Calculated properties

r²SCANh predicts that Ba₈Sr₈PbTi₁₅O₄₈ (space group Imm2, No. 44) has a calculated band-gap energy (incl. SOC) of 3.16 eV, a density of 5.79 g/cm^3 and an energy above the lowest-energy combination of other phases of 19 meV atom⁻¹.
DFT-r2SCAN predicts that Ca4AuCd3 (space group P4/mmm) has a magnetic moment per atom of 0.00 μB per atom.
DFT-r2SCAN gives Mg2Ge3O8 (space group P4332) a magnetic moment per atom of 0.00 μB per atom.
DFT-r2SCAN gives Tc₃Sb₄ (space group C2/m, No. 12) a heat of formation of -0.04 eV per atom.
a search for surface states (r²SCAN+rVV10) gives zincblende AlAs a calculated extent of unoccupied surface states into the band gap of 0.47 eV, a calculated extension of filled surface states into the gap from the valence band edge of 0.00 eV and a calculated combined extension of occupied and unoccupied surface states into the gap of 0.47 eV.
r²SCAN+DMFT at 600 K with a fixed double counting gives MnNi₆As (space group P4/mmm, No. 123) (double counting: fixed, kelvin: 600) a minimum of the magnetic-ion character at the VBM and at the CBM (DMFT, 0 if gapless or if the gap is set by a wide band) of 0.00 %.
DFT-HSE06 predicts that HfSnO₄ (space group P2/c, No. 13) has a calculated smallest direct band-gap energy E_g,dir of 5.32 eV and a calculated band-gap energy (incl. SOC) of 5.28 eV.
DFT-r2SCAN gives a (100)-oriented surface of CaPtAl₃ (space group I4mm, No. 107) a work function of 4.05 eV.